compound & symmetry & system & theory & remark & result & measured \\
\hline
Hf$_{5}$RhRu$_{4}$ & P4/mmm & +2% (001) biaxial strain & r²SCAN & doubtful & N(E) within ~0.2 eV of E$_{F}$ 0.337 states/eV per atom; strain energy per atom 17.40 meV per atom & - \\
iron diboride (FeB$_{2}$) & P6/mmm & keeping the AlB$_{2}$ lattice & AM05 & - & N(E) within ~0.2 eV of E$_{F}$ 0.728 states/eV per atom; mean Fermi velocity ⟨v$_{F}$⟩ 2.956 10⁵ m/s; spin polarization near the Fermi level -2.25 %; max. atomic spin moment m$_{s}$ 2.568 μ_B & - \\
LaWO$_{4}$ & Cmmm & - & LDA & - & N(E) within ~0.2 eV of E$_{F}$ 0.372 states/eV per atom & - \\
Ba$_{2}$PtCuSb$_{2}$ & P$\bar{6}$m2 & -1.5% (0001) biaxial strain & LDA & - & N(E) within ~0.2 eV of E$_{F}$ 0.403 states/eV per atom & - \\
Mn2CuIn3 & P4/mmm & - & LDA & - & N(E) within ~0.2 eV of E$_{F}$ 0.625 states/eV per atom; spin polarization near the Fermi level -26.85 %; max. atomic spin moment m$_{s}$ 3.238 μ_B & - \\
Ni$_{5}$LiP & P4/mmm & +4.5% [110] uniaxial strain, lateral dimensions fixed & HSE06 & doubtful: the cell isn't fully relaxed & N(E) within ~0.2 eV of E$_{F}$ 0.307 states/eV per atom; spin polarization near the Fermi level -14.28 %; max. atomic spin moment m$_{s}$ 0.965 μ_B; strain energy per atom -2.147 meV per atom; uniaxial stress (tension positive) 9.651 GPa & - \\
BaPbRuGe2 & I4mm & - & LDA (VWN) & - & N(E) within ~0.2 eV of E$_{F}$ 0.679 states/eV per atom & - \\
ordered BaMg$_{0.75}$Zn$_{0.25}$ & P4/mmm & -1.2% (001) biaxial strain & r²SCAN & - & N(E) within ~0.2 eV of E$_{F}$ 0.818 states/eV per atom; strain energy per atom 0.743 meV per atom; mean in-plane stress (negative in compression) -0.286 GPa & - \\
Zr$_{2}$S & P6$_{3}$/mmc & pressure: 10 GPa & WC & - & N(E) within ~0.2 eV of E$_{F}$ 0.449 states/eV per atom & - \\
Mo$_{3}$V$_{2}$ & P4/mmm & keeping the Mo$_{3}$Cr$_{2}$ lattice & BEEF-vdW & - & N(E) within ~0.2 eV of E$_{F}$ 0.644 states/eV per atom & - \\
InAuAs$_{2}$ & C2/m & +1.6% (001) biaxial strain & vdW-DF2 & - & N(E) within ~0.2 eV of E$_{F}$ 0.246 states/eV per atom; mean Fermi velocity ⟨v$_{F}$⟩ 8.405 10⁵ m/s & - \\
CaIn & Pm$\bar{3}$m & keeping the CaLi lattice & PBEsol & - & N(E) within ~0.2 eV of E$_{F}$ 0.525 states/eV per atom; mean Fermi velocity ⟨v$_{F}$⟩ 8.657 10⁵ m/s; G$_{VRH}$ 15.41 GPa; Young's modulus (Voigt–Reuss–Hill average) 37.76 GPa; C$_{11}$ 31.82 GPa; C$_{12}$ 18.41 GPa & - \\
L12 AuCu3 & Pm-3m & - & PBEsol & - & N(E) within ~0.2 eV of E$_{F}$ 0.289 states/eV per atom; G$_{VRH}$ 54.71 GPa; Young's modulus (Voigt–Reuss–Hill average) 148.1 GPa; C$_{11}$ 210.9 GPa; C$_{12}$ 146.8 GPa; C$_{44}$ 78.24 GPa & C11 = 190.7 GPa (fcc, single crystal, ordered), C12 = 138.3 GPa (fcc, single crystal, ordered), C44 = 66.3 GPa (fcc, single crystal, ordered); AuCu3 (fcc, Fm-3m): Young's modulus = 114.74 GPa (polycrystal) \\
Y$_{3}$Zn$_{2}$Ga & P$\bar{3}$m1 & (0001) biaxial strain, ε$_{∥}$ = +2.4%, ε$_{⊥}$ = 0 & AM05 & - & N(E) within ~0.2 eV of E$_{F}$ 0.905 states/eV per atom & - \\
HfSn$_{2}$Te$_{6}$ & C2/m & -1.5% [001] uniaxial strain, lateral dimensions fixed & rev-vdW-DF2 & doubtful & N(E) within ~0.2 eV of E$_{F}$ 0.639 states/eV per atom & - \\
LuFeC$_{2}$ & P4/nmm & - & AM05 & doubtful: the result may owe much to the strain of another method's geometry & N(E) within ~0.2 eV of E$_{F}$ 0.585 states/eV per atom; spin polarization near the Fermi level -33.11 %; max. atomic spin moment m$_{s}$ 1.570 μ_B & - \\
Cr$_{5}$Mo$_{2}$ & I4/mmm & - & r²SCAN & - & N(E) within ~0.2 eV of E$_{F}$ 0.697 states/eV per atom & - \\
scandium monoarsenide (ScAs) & P6$_{3}$/mmc & keeping the ScSb lattice & OFR2 & - & N(E) within ~0.2 eV of E$_{F}$ 0.149 states/eV per atom & - \\
Gd$_{2}$B$_{3}$C$_{2}$ & Cmmm & - & r²SCAN & - & N(E) within ~0.2 eV of E$_{F}$ 0.260 states/eV per atom; spin polarization near the Fermi level 5.55 %; max. atomic spin moment m$_{s}$ 6.836 μ_B & - \\
CrSi & P21/c & - & r²SCAN & - & N(E) within ~0.2 eV of E$_{F}$ 0.629 states/eV per atom & - \\
Cu3Au-type Pt$_{3}$Ge & - & - & MS2 & - & N(E) within ~0.2 eV of E$_{F}$ 0.377 states/eV per atom; mean Fermi velocity ⟨v$_{F}$⟩ 3.426 10⁵ m/s & - \\
NbPt$_{2}$Co & P4/mmm & - & PBEsol & - & N(E) within ~0.2 eV of E$_{F}$ 0.429 states/eV per atom; mean Fermi velocity ⟨v$_{F}$⟩ 2.788 10⁵ m/s; G$_{VRH}$ 137.4 GPa; Young's modulus (Voigt–Reuss–Hill average) 353.5 GPa; C$_{11}$ 413.6 GPa; C$_{12}$ 217.3 GPa & - \\
YZr$_{8}$ & P6/mmm & - & HSE06 & - & N(E) within ~0.2 eV of E$_{F}$ 0.483 states/eV per atom & - \\
Sc2PSe & Pmmn & -0.75% biaxial strain in the (001) plane & HSE06 & - & N(E) within ~0.2 eV of E$_{F}$ 0.246 states/eV per atom; strain energy per atom 1.416 meV per atom; mean in-plane stress (negative in compression) -1.607 GPa & - \\
In2Cu & P-3m1 & - & r²SCAN & - & N(E) within ~0.2 eV of E$_{F}$ 0.358 states/eV per atom & - \\
Zr$_{5}$Tl & Amm2 & - & AM05 & - & N(E) within ~0.2 eV of E$_{F}$ 1.200 states/eV per atom & - \\
TiCo$_{4}$Cu & F$\bar{4}$3m & keeping the TiCo$_{4}$Pt lattice & PBEsol & doubtful & N(E) within ~0.2 eV of E$_{F}$ 1.342 states/eV per atom; spin polarization near the Fermi level -64.74 %; G$_{VRH}$ 73.50 GPa; Young's modulus (Voigt–Reuss–Hill average) 191.1 GPa; C$_{11}$ 239.1 GPa; C$_{12}$ 119.6 GPa & - \\
TiAu & Pm-3m & on the lattice of WAu & PBEsol & doubtful & N(E) within ~0.2 eV of E$_{F}$ 1.361 states/eV per atom & - \\
MgCd$_{8}$ & I4/mmm & - & r²SCAN & - & N(E) within ~0.2 eV of E$_{F}$ 0.345 states/eV per atom & - \\
LaTiAl$_{2}$O$_{6}$ & P$\bar{3}$m1 & - & LDA & - & N(E) within ~0.2 eV of E$_{F}$ 0.433 states/eV per atom; spin polarization near the Fermi level 89.32 %; max. atomic spin moment m$_{s}$ 0.768 μ_B & - \\
TaPd & R$\bar{3}$m & - & r²SCAN & - & N(E) within ~0.2 eV of E$_{F}$ 0.846 states/eV per atom; mean Fermi velocity ⟨v$_{F}$⟩ 4.928 10⁵ m/s; G$_{VRH}$ 64.46 GPa; Young's modulus (Voigt–Reuss–Hill average) 175.1 GPa; relative energy E$_{rel}$ (reference: P4/nmm structure) 268.9 meV per atom; Poisson's ratio (Hill) 0.358 & - \\
Ni$_{3}$Sn$_{4}$ & C2/m & under uniaxial strain of -3.6% in the [100] direction & HSE06 & doubtful: the average over energy may be far from the value at the Fermi level itself, and can even change the other way & N(E) within ~0.2 eV of E$_{F}$ 0.314 states/eV per atom & - \\